crystal & symmetry & method & enthalpy of formation [eV per atom] \\
\hline
orthorhombic K$_2$Ag$_4$BiAs & Pmm2 & r2SCAN meta-GGA & -0.17 \\
trigonal LaZrAu$_2$Ge$_2$ & P$\bar{3}$m1 & optPBE-vdW & -0.68 \\